First-principles data

According to r2SCAN, Bi1 Ir1 Se1 (P2₁3) (-1.6% uniaxial strain along [111]) has a hole mass (harmonic mean over directions) of 0.348 m_e, an energy relative to the unstrained cell of 2.919 meV/atom and a uniaxial stress, positive in tension of -2.724 GPa.

According to PBEsol, Ga2 O6 Sn1 Zn1 (R3) has a hole mass (harmonic mean over directions) of 1.908 m_e and a median energy of the optical transitions of 8.509 eV.

According to PBEsol, yttrium orthophosphate (P6₂22) (remark: doubtful) has a hole mass (harmonic mean over directions) of 3.088 m_e.

When unstrained Si (Fd-3m) is measured, the hole mass is 0.537 m_e. According to rMS-RPBEl, silicon (C2/m) (+1.2% biaxial strain in the (010) plane) has a hole mass (harmonic mean over directions) of 0.283 m_e.